First-principles data

compound  space group  system  functional  bulk value of the shortest Sb bond length [Å]  Löwdin partial charge of Sb in bulk material [e]
rhodium  Fm$\bar{3}$m, #225  substitutional Sb on the Rh site at the 1/2⟨110⟩ edge dislocation, slip vector 1/2⟨110⟩ on (111), line sense along ⟨112⟩, one defect per 9.3 Å of dislocation length  DFT (PBEsol)  2.71  0.14